First-principles data

[r2SCAN+rVV10] orthorhombic ordered TaW0.5Mo0.5Si4 (Cmm2): mean density of states in a window of roughly ±0.4 eV centred on E_F = 0.230 states/eV per atom
[r²SCAN] FeIn2S4 (I41/amd), O substituting for S, 1 in 16: mean density of states in a window of roughly ±0.4 eV centred on E_F = 0.235 states/eV per atom, spin polarization near the Fermi level = -99.78 %, total spin magnetic moment of the cell = 16 μB, largest atomic spin magnetic moment = 3.217 μB